compound, symmetry, system, theory, result
tetragonal MnPd6Ta, "P4/mmm, no. 123", at 10 GPa, PET-OMat-S (machine-learned potential), cell volume per atom 14.6 Å³/atom
trigonal Co8MoTi2W, "P3m1, no. 156", at 3 GPa, r2SCAN, D(E) averaged from about 0.4 eV below to about 0.4 eV above EF 1.076 states/eV per atom; spin polarization around the Fermi energy -31.57 %; largest atomic spin magnetic moment 1.624 μ_B